Simulation summary

According to an optimally tuned hybrid (PBE-based), monoclinic Cu₂Ga₂Te₃S in C2 has an optimally tuned short-range exact-exchange fraction of 28.9 % and a spread of the WF selected for tuning of 3.24 Å².
According to an optimally tuned hybrid (PBE-based), Zr3SnO8 in P2 has an optimally tuned short-range exact-exchange fraction of 24.8 % and a spread of the WF selected for tuning of 1.06 Å².
At the an optimally tuned hybrid (PBE-based) level, kesterite Ag₂ZnGeS₄ in I4̄ shows an optimally tuned short-range exact-exchange fraction of 27.4 % and a spread of the WF selected for tuning of 2.20 Å².
According to an optimally tuned hybrid (PBE-based), orthorhombic Zn₂TaN₃ in Cmc2₁ has an optimally tuned short-range exact-exchange fraction of 19.0 % and a spread of the WF selected for tuning of 1.79 Å².
According to an optimally tuned hybrid (PBE-based), monoclinic CaWN₃ in C2/m has an optimally tuned short-range exact-exchange fraction of 14.6 % and a spread of the WF selected for tuning of 1.84 Å².
At the an optimally tuned hybrid (PBE-based) level, tetragonal AgCuHgGeS₄ in I4̄ shows an optimally tuned short-range exact-exchange fraction of 25.0 % and a spread of the WF selected for tuning of 2.09 Å².
According to an optimally tuned hybrid (PBE-based), tetragonal Ag₂InAlSe₄ in I4̄ has an optimally tuned short-range exact-exchange fraction of 32.8 % and a spread of the WF selected for tuning of 2.37 Å².
According to an optimally tuned hybrid (PBE-based), trigonal Ga₂SeS in P3̄m1 has an optimally tuned short-range exact-exchange fraction of 26.9 % and a spread of the WF selected for tuning of 2.19 Å².
At the an optimally tuned hybrid (PBE-based) level, chalcopyrite AgAlTe₂ shows an optimally tuned short-range exact-exchange fraction of 34.8 % and a spread of the WF selected for tuning of 3.07 Å².
At the an optimally tuned hybrid (PBE-based) level, La4Ti3O12 in R-3 shows an optimally tuned short-range exact-exchange fraction of 21.4 % and a spread of the WF selected for tuning of 1.36 Å².
At the an optimally tuned hybrid (PBE-based) level, tetragonal Ag₂MgGeTe₄ in I4̄2m shows an optimally tuned short-range exact-exchange fraction of 32.1 % and a spread of the WF selected for tuning of 3.12 Å².
According to an optimally tuned hybrid (PBE-based), orthorhombic Ba₂YGaTe₅ in Cmc2₁ has an optimally tuned short-range exact-exchange fraction of 41.5 % and a spread of the WF selected for tuning of 3.54 Å².
At the an optimally tuned hybrid (PBE-based) level, triclinic Rb₂AgAsS₄ in P1̄ shows an optimally tuned short-range exact-exchange fraction of 34.3 % and a spread of the WF selected for tuning of 2.93 Å².
At the an optimally tuned hybrid (PBE-based) level, monoclinic Ag₂CdGeTe₂S₂ in C2 shows an optimally tuned short-range exact-exchange fraction of 30.3 % and a spread of the WF selected for tuning of 3.16 Å².
According to an optimally tuned hybrid (PBE-based), Zn3In2Se6 in R3 has an optimally tuned short-range exact-exchange fraction of 36.6 % and a spread of the WF selected for tuning of 2.70 Å².
At the an optimally tuned hybrid (PBE-based) level, orthorhombic Li₂Ba₄Cd₃As₆ in Cmcm shows an optimally tuned short-range exact-exchange fraction of 27.8 % and a spread of the WF selected for tuning of 4.06 Å².